Relaxed structures from a DFT study of HCO adsorbed on Ru(0001) precovered with 1.3 cod per nm²

They can include metastable forms and reference structures, such as a clean host or a free molecule. Learned potentials proposed many of the starting structures, and made any amorphous part.

A slab (C17H25ORu100), relaxed in rev-vdW-DF2 with the first 50 atoms held:
143
Lattice="13.5531 0 0 -6.7765 11.7373 0 0 0 25" pbc="T T F"
Ru 0 1.565 6
Ru 2.711 1.565 6
Ru 5.421 1.565 6
Ru 8.132 1.565 6
Ru 10.842 1.565 6
Ru -1.355 3.912 6
Ru 1.355 3.912 6
Ru 4.066 3.912 6
Ru 6.777 3.912 6
Ru 9.487 3.912 6
Ru -2.711 6.26 6
Ru 0 6.26 6
Ru 2.711 6.26 6
Ru 5.421 6.26 6
Ru 8.132 6.26 6
Ru -4.066 8.607 6
Ru -1.355 8.607 6
Ru 1.355 8.607 6
Ru 4.066 8.607 6
Ru 6.776 8.607 6
Ru -5.421 10.955 6
Ru -2.711 10.955 6
Ru 0 10.955 6
Ru 2.711 10.955 6
Ru 5.421 10.955 6
Ru 1.355 0.782 8.138
Ru 4.066 0.782 8.138
Ru 6.777 0.782 8.138
Ru 9.487 0.782 8.138
Ru 12.198 0.782 8.138
Ru 0 3.13 8.138
Ru 2.711 3.13 8.138
Ru 5.421 3.13 8.138
Ru 8.132 3.13 8.138
Ru 10.843 3.13 8.138
Ru -1.355 5.477 8.138
Ru 1.355 5.477 8.138
Ru 4.066 5.477 8.138
Ru 6.777 5.477 8.138
Ru 9.487 5.477 8.138
Ru -2.711 7.825 8.138
Ru 0 7.825 8.138
Ru 2.711 7.825 8.138
Ru 5.421 7.825 8.138
Ru 8.132 7.825 8.138
Ru -4.066 10.172 8.138
Ru -1.355 10.172 8.138
Ru 1.355 10.172 8.138
Ru 4.066 10.172 8.138
Ru 6.777 10.172 8.138
Ru 8.12 1.55 10.265
Ru -0.003 1.552 10.28
Ru 2.706 1.564 10.268
Ru 5.435 1.55 10.288
Ru 10.841 1.556 10.266
Ru -1.349 3.911 10.272
Ru 1.343 3.918 10.278
Ru 4.064 3.912 10.264
Ru 6.77 3.895 10.266
Ru 9.488 3.912 10.258
Ru -2.723 6.259 10.275
Ru 0.006 6.251 10.264
Ru 2.706 6.253 10.256
Ru 5.421 6.268 10.263
Ru 8.125 6.282 10.258
Ru -4.092 8.597 10.266
Ru -1.356 8.588 10.277
Ru 1.353 8.595 10.279
Ru 4.063 8.607 10.272
Ru 6.787 8.591 10.27
Ru -5.429 10.949 10.259
Ru 5.419 10.948 10.261
Ru -2.711 10.963 10.264
Ru -0.003 10.976 10.255
Ru 2.701 10.958 10.277
Ru 1.353 0.808 12.322
Ru 12.195 0.758 12.33
Ru -0.009 3.077 12.333
Ru 2.7 3.148 12.333
Ru 8.117 3.132 12.342
Ru 5.384 3.187 12.321
Ru 10.869 3.161 12.322
Ru 4.032 5.443 12.32
Ru 9.537 5.417 12.319
Ru 6.766 5.469 12.336
Ru -2.726 7.806 12.338
Ru 2.734 7.856 12.322
Ru 1.4 10.125 12.322
Ru -4.114 10.199 12.334
Ru -1.327 10.168 12.321
Ru 4.059 10.169 12.321
Ru 6.741 10.232 12.325
Ru 9.509 0.731 12.38
Ru 4.042 0.8 12.362
Ru -1.376 5.412 12.412
Ru 1.386 5.435 12.422
Ru -0.004 7.821 12.358
Ru 5.392 7.842 12.375
Ru 6.775 0.78 12.823
Ru 8.139 7.812 12.825
C 0.001 5.874 13.961
H 9.515 1.099 14.228
H 8.38 3.059 14.161
H 6.565 5.561 14.186
H 5.446 7.519 14.25
H -2.765 8.116 14.23
H -3.879 10.146 14.166
H -1.488 10.206 14.17
H 4.163 0.479 14.275
C 7.633 2.154 14.319
C 7.313 6.451 14.334
O -0.033 7.153 14.309
C -4.613 9.239 14.318
C -0.758 11.111 14.325
C 5.29 0.623 14.438
C 8.372 0.909 14.382
C 6.582 7.703 14.398
C -3.898 7.982 14.411
H 0.02 5.171 14.821
H 0.746 9.708 14.882
H -6.083 10.645 14.933
H 6.158 3.534 14.978
H 8.807 5.076 14.971
C 7.896 9.702 15.322
C 0.309 10.635 15.298
C 6.616 2.603 15.357
C 8.349 6.005 15.354
C 6.762 8.691 15.546
C 1.425 11.662 15.535
C 5.503 1.579 15.607
C 9.46 7.036 15.591
H 5.817 9.239 15.687
H 2.376 11.128 15.685
H 4.561 2.112 15.803
H -3.145 6.511 15.785
H 7.131 2.869 16.302
H 7.849 5.738 16.307
H -5.165 9.959 16.281
H -0.162 10.337 16.256
H 8.014 0.501 16.458
H 5.72 0.978 16.508
H -4.307 7.641 16.489
H 6.93 8.114 16.473

A slab (C17H25ORu100), relaxed in rev-vdW-DF2 with the first 50 atoms held:
143
Lattice="13.5531 0 0 -6.7765 11.7373 0 0 0 25" pbc="T T F"
Ru 0 1.565 6
Ru 2.711 1.565 6
Ru 5.421 1.565 6
Ru 8.132 1.565 6
Ru 10.842 1.565 6
Ru -1.355 3.912 6
Ru 1.355 3.912 6
Ru 4.066 3.912 6
Ru 6.777 3.912 6
Ru 9.487 3.912 6
Ru -2.711 6.26 6
Ru 0 6.26 6
Ru 2.711 6.26 6
Ru 5.421 6.26 6
Ru 8.132 6.26 6
Ru -4.066 8.607 6
Ru -1.355 8.607 6
Ru 1.355 8.607 6
Ru 4.066 8.607 6
Ru 6.776 8.607 6
Ru -5.421 10.955 6
Ru -2.711 10.955 6
Ru 0 10.955 6
Ru 2.711 10.955 6
Ru 5.421 10.955 6
Ru 1.355 0.782 8.138
Ru 4.066 0.782 8.138
Ru 6.777 0.782 8.138
Ru 9.487 0.782 8.138
Ru 12.198 0.782 8.138
Ru 0 3.13 8.138
Ru 2.711 3.13 8.138
Ru 5.421 3.13 8.138
Ru 8.132 3.13 8.138
Ru 10.843 3.13 8.138
Ru -1.355 5.477 8.138
Ru 1.355 5.477 8.138
Ru 4.066 5.477 8.138
Ru 6.777 5.477 8.138
Ru 9.487 5.477 8.138
Ru -2.711 7.825 8.138
Ru 0 7.825 8.138
Ru 2.711 7.825 8.138
Ru 5.421 7.825 8.138
Ru 8.132 7.825 8.138
Ru -4.066 10.172 8.138
Ru -1.355 10.172 8.138
Ru 1.355 10.172 8.138
Ru 4.066 10.172 8.138
Ru 6.777 10.172 8.138
Ru 10.835 1.569 10.245
Ru -0.011 1.576 10.28
Ru 2.704 1.566 10.267
Ru 5.432 1.578 10.269
Ru 8.137 1.577 10.253
Ru -1.37 3.903 10.268
Ru 1.355 3.916 10.275
Ru 4.066 3.903 10.267
Ru 6.785 3.908 10.266
Ru 9.497 3.899 10.279
Ru -2.709 6.27 10.266
Ru 0.005 6.266 10.28
Ru 2.714 6.275 10.262
Ru 5.416 6.265 10.28
Ru 8.134 6.27 10.272
Ru -4.07 8.614 10.262
Ru -1.36 8.617 10.263
Ru 1.379 8.603 10.263
Ru 4.041 8.599 10.281
Ru 6.772 8.616 10.273
Ru -2.721 10.944 10.278
Ru 2.713 10.949 10.274
Ru -5.419 10.951 10.259
Ru -0.007 10.971 10.27
Ru 5.43 10.966 10.291
Ru 1.368 0.779 12.333
Ru 4.064 0.793 12.332
Ru 6.755 0.769 12.312
Ru 9.477 0.789 12.312
Ru 12.215 0.784 12.34
Ru 2.71 3.078 12.331
Ru 5.374 3.128 12.322
Ru 0.04 3.153 12.323
Ru -1.337 5.5 12.312
Ru 6.772 5.471 12.323
Ru 9.508 5.485 12.32
Ru -0.063 7.817 12.32
Ru 5.476 7.824 12.325
Ru -1.346 10.213 12.321
Ru 1.328 10.181 12.348
Ru 6.763 10.193 12.328
Ru 1.315 5.498 12.376
Ru 4.103 5.473 12.359
Ru -2.638 7.844 12.414
Ru 8.08 7.84 12.373
Ru -4.032 10.212 12.408
Ru 4.106 10.154 12.362
Ru 8.095 3.141 12.452
Ru 10.867 3.144 12.483
Ru 2.725 7.83 12.829
C -3.69 8.788 13.967
H 9.723 5.931 14.132
H 1.628 5.31 14.226
H 3.903 5.278 14.18
H 1.49 10.288 14.2
H 9.319 0.516 14.251
C 8.066 4.378 14.298
H 7.156 5.05 14.338
C 3.496 6.384 14.322
O 8.705 8.235 14.3
C 1.902 9.199 14.337
H 3.8 10.229 14.261
H 11.805 1.385 14.436
C 10.909 2.057 14.395
C 2.049 6.389 14.386
C 3.35 9.183 14.432
C 7.706 3.008 14.582
C 11.259 3.433 14.617
H 6.62 2.881 14.709
H -1.212 3.583 14.743
C 9.26 5.137 14.838
H -3.105 9.159 14.834
H -0.054 8.605 14.919
C 9.71 1.322 14.96
H 5.437 6.953 14.974
C 0.971 8.513 15.324
C 4.403 7.041 15.352
C 8.468 2.049 15.482
C 10.468 4.428 15.452
C 1.292 7.029 15.547
H 8.865 5.867 15.572
C 4.086 8.523 15.594
H -2.385 5.239 15.72
H 0.35 6.479 15.698
H 10.088 0.676 15.78
H 7.755 1.249 15.752
H 5.027 9.066 15.772
H 4.369 6.469 16.301
H 0.973 9.064 16.286
H 8.713 2.554 16.433
H 10.177 3.963 16.411
H 1.888 6.892 16.466
H 3.473 8.647 16.505

A slab (C17H25ORu100), relaxed in rev-vdW-DF2 with the first 50 atoms held:
143
Lattice="13.5531 0 0 -6.7765 11.7373 0 0 0 25" pbc="T T F"
Ru 0 1.565 6
Ru 2.711 1.565 6
Ru 5.421 1.565 6
Ru 8.132 1.565 6
Ru 10.842 1.565 6
Ru -1.355 3.912 6
Ru 1.355 3.912 6
Ru 4.066 3.912 6
Ru 6.777 3.912 6
Ru 9.487 3.912 6
Ru -2.711 6.26 6
Ru 0 6.26 6
Ru 2.711 6.26 6
Ru 5.421 6.26 6
Ru 8.132 6.26 6
Ru -4.066 8.607 6
Ru -1.355 8.607 6
Ru 1.355 8.607 6
Ru 4.066 8.607 6
Ru 6.776 8.607 6
Ru -5.421 10.955 6
Ru -2.711 10.955 6
Ru 0 10.955 6
Ru 2.711 10.955 6
Ru 5.421 10.955 6
Ru 1.355 0.782 8.138
Ru 4.066 0.782 8.138
Ru 6.777 0.782 8.138
Ru 9.487 0.782 8.138
Ru 12.198 0.782 8.138
Ru 0 3.13 8.138
Ru 2.711 3.13 8.138
Ru 5.421 3.13 8.138
Ru 8.132 3.13 8.138
Ru 10.843 3.13 8.138
Ru -1.355 5.477 8.138
Ru 1.355 5.477 8.138
Ru 4.066 5.477 8.138
Ru 6.777 5.477 8.138
Ru 9.487 5.477 8.138
Ru -2.711 7.825 8.138
Ru 0 7.825 8.138
Ru 2.711 7.825 8.138
Ru 5.421 7.825 8.138
Ru 8.132 7.825 8.138
Ru -4.066 10.172 8.138
Ru -1.355 10.172 8.138
Ru 1.355 10.172 8.138
Ru 4.066 10.172 8.138
Ru 6.777 10.172 8.138
Ru 0.015 1.555 10.273
Ru 2.689 1.559 10.27
Ru 5.429 1.576 10.281
Ru 8.135 1.56 10.262
Ru 10.842 1.554 10.271
Ru -1.372 3.926 10.263
Ru 1.358 3.916 10.272
Ru 4.077 3.91 10.274
Ru 6.78 3.911 10.261
Ru 9.487 3.919 10.273
Ru -2.706 6.26 10.27
Ru -0.002 6.268 10.253
Ru 2.711 6.279 10.264
Ru 5.413 6.269 10.273
Ru 8.14 6.261 10.259
Ru -4.067 8.6 10.266
Ru -1.356 8.613 10.262
Ru 1.378 8.601 10.271
Ru 4.043 8.597 10.264
Ru 6.769 8.613 10.276
Ru -5.417 10.975 10.268
Ru -2.713 10.965 10.262
Ru -0.007 10.963 10.258
Ru 2.709 10.951 10.263
Ru 5.437 10.967 10.281
Ru 4.145 0.789 12.329
Ru 6.766 0.776 12.325
Ru 9.502 0.81 12.322
Ru 12.134 0.774 12.325
Ru 5.449 3.139 12.332
Ru 8.136 3.129 12.334
Ru 10.817 3.093 12.317
Ru 1.306 5.509 12.347
Ru 6.823 5.471 12.326
Ru -0.029 7.844 12.309
Ru 5.492 7.816 12.325
Ru 8.092 7.806 12.314
Ru -1.348 10.189 12.307
Ru -0.015 3.145 12.353
Ru 2.754 3.085 12.351
Ru -1.356 5.417 12.391
Ru 4.12 5.471 12.351
Ru 9.47 5.45 12.418
Ru -2.691 7.863 12.367
Ru -4.009 10.181 12.353
Ru 1.326 10.196 12.355
Ru 4.08 10.171 12.356
Ru 6.764 10.181 12.373
Ru 1.369 0.778 12.825
Ru 2.72 7.818 12.821
C -2.731 5.843 13.97
H 2.473 3.184 14.237
H 0.174 3.271 14.205
H 3.884 5.298 14.18
H 1.581 5.358 14.205
H -4.216 9.968 14.18
H 7.058 10.032 14.23
H 1.522 10.333 14.196
C 0.57 2.175 14.337
C 3.476 6.395 14.325
O -2.56 7.118 14.289
C 1.9 9.226 14.323
H 3.787 10.252 14.255
C -4.611 11.074 14.323
C 2.019 2.136 14.414
C 2.027 6.419 14.38
C 3.348 9.196 14.417
C -6.058 11.102 14.395
H -2.759 5.159 14.844
H -0.067 8.651 14.911
H 12.174 1.586 14.951
H 5.415 6.937 15
H -2.664 11.639 14.959
C -0.348 1.495 15.339
C 0.96 8.55 15.308
C -3.696 11.735 15.34
C 4.377 7.046 15.361
C 1.268 7.063 15.538
C 13.535 0.012 15.565
C 2.763 1.482 15.575
C 4.071 8.533 15.586
H 3.705 2.027 15.741
H 0.319 6.524 15.686
H 5.821 11.201 15.745
H 5.017 9.066 15.77
H -0.33 2.05 16.298
H 4.321 6.483 16.314
H 0.969 9.105 16.268
H -3.728 11.169 16.292
H 2.159 1.613 16.49
H 1.858 6.924 16.46
H 3.457 8.674 16.493
H -6.182 11.619 16.474

A slab (C17H25ORu100), relaxed in rev-vdW-DF2 with the first 50 atoms held:
143
Lattice="13.5531 0 0 -6.7765 11.7373 0 0 0 25" pbc="T T F"
Ru 0 1.565 6
Ru 2.711 1.565 6
Ru 5.421 1.565 6
Ru 8.132 1.565 6
Ru 10.842 1.565 6
Ru -1.355 3.912 6
Ru 1.355 3.912 6
Ru 4.066 3.912 6
Ru 6.777 3.912 6
Ru 9.487 3.912 6
Ru -2.711 6.26 6
Ru 0 6.26 6
Ru 2.711 6.26 6
Ru 5.421 6.26 6
Ru 8.132 6.26 6
Ru -4.066 8.607 6
Ru -1.355 8.607 6
Ru 1.355 8.607 6
Ru 4.066 8.607 6
Ru 6.776 8.607 6
Ru -5.421 10.955 6
Ru -2.711 10.955 6
Ru 0 10.955 6
Ru 2.711 10.955 6
Ru 5.421 10.955 6
Ru 1.355 0.782 8.138
Ru 4.066 0.782 8.138
Ru 6.777 0.782 8.138
Ru 9.487 0.782 8.138
Ru 12.198 0.782 8.138
Ru 0 3.13 8.138
Ru 2.711 3.13 8.138
Ru 5.421 3.13 8.138
Ru 8.132 3.13 8.138
Ru 10.843 3.13 8.138
Ru -1.355 5.477 8.138
Ru 1.355 5.477 8.138
Ru 4.066 5.477 8.138
Ru 6.777 5.477 8.138
Ru 9.487 5.477 8.138
Ru -2.711 7.825 8.138
Ru 0 7.825 8.138
Ru 2.711 7.825 8.138
Ru 5.421 7.825 8.138
Ru 8.132 7.825 8.138
Ru -4.066 10.172 8.138
Ru -1.355 10.172 8.138
Ru 1.355 10.172 8.138
Ru 4.066 10.172 8.138
Ru 6.777 10.172 8.138
Ru 2.707 1.565 10.248
Ru 1.361 3.917 10.245
Ru -0.01 1.572 10.281
Ru 5.417 1.578 10.255
Ru 8.158 1.559 10.273
Ru 10.818 1.561 10.272
Ru -1.342 3.917 10.279
Ru 4.061 3.92 10.251
Ru 6.762 3.925 10.255
Ru 9.493 3.912 10.267
Ru -2.715 6.261 10.273
Ru 0.013 6.259 10.293
Ru 2.706 6.255 10.281
Ru 5.416 6.263 10.288
Ru 8.135 6.259 10.272
Ru -4.066 8.615 10.276
Ru -1.347 8.605 10.279
Ru 1.353 8.614 10.275
Ru 4.074 8.608 10.267
Ru 6.774 8.605 10.278
Ru -5.408 10.958 10.277
Ru -2.709 10.962 10.264
Ru -0.001 10.965 10.277
Ru 2.714 10.978 10.266
Ru 5.416 10.967 10.268
Ru 1.326 0.762 12.316
Ru 6.754 0.812 12.306
Ru 12.271 0.783 12.328
Ru 0.018 3.13 12.346
Ru 2.734 3.108 12.319
Ru 5.413 3.129 12.304
Ru -1.395 5.505 12.32
Ru 6.823 5.466 12.315
Ru 9.492 5.512 12.331
Ru -2.71 7.799 12.327
Ru -0.017 7.842 12.326
Ru 2.691 7.828 12.313
Ru 5.456 7.835 12.338
Ru 8.138 7.829 12.337
Ru -4.098 10.173 12.336
Ru 6.806 10.175 12.327
Ru 4.086 0.769 12.433
Ru 10.872 3.144 12.372
Ru 8.107 3.158 12.356
Ru -1.357 10.167 12.365
Ru 1.33 10.194 12.363
Ru 4.123 10.192 12.352
Ru 1.345 5.499 12.464
Ru 4.106 5.515 12.479
Ru 9.5 0.793 12.822
H 2.827 2.669 14.184
H 10.563 3.248 14.249
H 8.297 3.304 14.199
H 3.934 10.023 14.177
H 1.604 10.073 14.223
C -2.498 11.678 14.222
C 8.686 2.2 14.326
H 0.36 3.641 14.347
C 1.284 4.297 14.311
H 2.608 8.111 14.269
C 3.509 11.115 14.322
C 10.136 2.18 14.406
C 4.177 6.556 14.404
H 5.085 7.213 14.448
O -1.779 10.641 14.426
C 2.061 11.132 14.392
C 4.505 5.169 14.602
C 0.952 5.67 14.601
H 5.587 5.001 14.716
H -0.131 5.83 14.722
H 6.735 1.604 14.928
C 2.455 3.511 14.876
C 2.992 7.305 14.979
H 5.451 11.681 14.97
H 3.8 0.361 15.139
C 11.193 0.044 15.345
C 7.764 1.517 15.324
C 3.709 4.183 15.443
C 1.742 6.598 15.509
C 8.095 0.038 15.562
C 10.878 1.53 15.57
H 11.82 2.075 15.736
H 2.036 2.86 15.673
H 4.395 3.351 15.682
H 0.385 11.22 15.738
H 1.052 7.408 15.802
H 3.384 7.948 15.795
H 7.77 2.079 16.28
H 4.379 11.222 16.301
H 3.466 4.649 16.415
H 1.989 6.071 16.448
H 10.274 1.668 16.484
H 1.936 11.656 16.47

A slab (C16H24Ru100), relaxed in rev-vdW-DF2 with the first 50 atoms held:
140
Lattice="13.5531 0 0 -6.7765 11.7373 0 0 0 25" pbc="T T F"
Ru 0 1.565 6
Ru 2.711 1.565 6
Ru 5.421 1.565 6
Ru 8.132 1.565 6
Ru 10.842 1.565 6
Ru -1.355 3.912 6
Ru 1.355 3.912 6
Ru 4.066 3.912 6
Ru 6.777 3.912 6
Ru 9.487 3.912 6
Ru -2.711 6.26 6
Ru 0 6.26 6
Ru 2.711 6.26 6
Ru 5.421 6.26 6
Ru 8.132 6.26 6
Ru -4.066 8.607 6
Ru -1.355 8.607 6
Ru 1.355 8.607 6
Ru 4.066 8.607 6
Ru 6.776 8.607 6
Ru -5.421 10.955 6
Ru -2.711 10.955 6
Ru 0 10.955 6
Ru 2.711 10.955 6
Ru 5.421 10.955 6
Ru 1.355 0.782 8.138
Ru 4.066 0.782 8.138
Ru 6.777 0.782 8.138
Ru 9.487 0.782 8.138
Ru 12.198 0.782 8.138
Ru 0 3.13 8.138
Ru 2.711 3.13 8.138
Ru 5.421 3.13 8.138
Ru 8.132 3.13 8.138
Ru 10.843 3.13 8.138
Ru -1.355 5.477 8.138
Ru 1.355 5.477 8.138
Ru 4.066 5.477 8.138
Ru 6.777 5.477 8.138
Ru 9.487 5.477 8.138
Ru -2.711 7.825 8.138
Ru 0 7.825 8.138
Ru 2.711 7.825 8.138
Ru 5.421 7.825 8.138
Ru 8.132 7.825 8.138
Ru -4.066 10.172 8.138
Ru -1.355 10.172 8.138
Ru 1.355 10.172 8.138
Ru 4.066 10.172 8.138
Ru 6.777 10.172 8.138
Ru 10.834 1.57 10.245
Ru -0.011 1.571 10.282
Ru 2.705 1.566 10.272
Ru 5.43 1.574 10.274
Ru 8.136 1.575 10.254
Ru -1.373 3.905 10.268
Ru 1.355 3.918 10.274
Ru 4.067 3.906 10.267
Ru 6.786 3.907 10.265
Ru 9.495 3.909 10.278
Ru -2.708 6.265 10.268
Ru 0.005 6.267 10.285
Ru 2.714 6.277 10.265
Ru 5.42 6.268 10.287
Ru 8.132 6.268 10.263
Ru -4.069 8.613 10.265
Ru -1.358 8.616 10.271
Ru 1.374 8.601 10.262
Ru 4.043 8.601 10.278
Ru 6.776 8.615 10.277
Ru 2.712 10.95 10.277
Ru -5.418 10.956 10.273
Ru -2.719 10.954 10.272
Ru -0.016 10.968 10.267
Ru 5.43 10.963 10.289
Ru 1.357 0.794 12.339
Ru 4.07 0.793 12.333
Ru 6.756 0.763 12.313
Ru 9.475 0.788 12.313
Ru 12.208 0.781 12.34
Ru 2.708 3.079 12.333
Ru 5.37 3.128 12.323
Ru 0.041 3.151 12.321
Ru -1.338 5.492 12.315
Ru 6.783 5.477 12.329
Ru 9.509 5.522 12.33
Ru -2.685 7.845 12.329
Ru -0.065 7.822 12.326
Ru 5.494 7.833 12.331
Ru 8.111 7.863 12.328
Ru -4.064 10.165 12.341
Ru -1.389 10.193 12.331
Ru 1.321 10.183 12.348
Ru 6.801 10.183 12.341
Ru 1.311 5.495 12.378
Ru 4.109 5.477 12.36
Ru 4.1 10.156 12.364
Ru 8.096 3.146 12.459
Ru 10.86 3.145 12.481
Ru 2.716 7.825 12.827
H 1.633 5.305 14.225
H 3.907 5.282 14.18
H 9.595 5.95 14.197
H 1.472 10.286 14.199
H 9.337 0.501 14.254
C 8.03 4.341 14.316
H 7.111 5.001 14.35
C 3.496 6.387 14.319
C 1.89 9.197 14.333
H 3.788 10.234 14.256
H 11.81 1.401 14.432
C 10.906 2.063 14.393
C 2.048 6.387 14.384
C 3.339 9.185 14.424
C 7.687 2.965 14.586
C 11.241 3.444 14.615
H 6.603 2.812 14.699
H -1.231 3.604 14.74
C 9.204 5.111 14.886
H -0.063 8.601 14.928
C 9.717 1.312 14.961
H 5.433 6.969 14.966
C 4.399 7.049 15.348
C 0.966 8.508 15.324
C 8.466 2.022 15.488
C 10.446 4.425 15.461
C 1.29 7.023 15.545
C 4.071 8.528 15.592
H -2.419 5.25 15.713
H 8.79 5.776 15.674
H 0.348 6.471 15.695
H 10.107 0.672 15.781
H 7.769 1.213 15.767
H 5.007 9.078 15.777
H 4.371 6.476 16.297
H 0.972 9.058 16.286
H 8.71 2.537 16.434
H 10.189 3.952 16.426
H 1.885 6.885 16.465
H 3.452 8.647 16.498
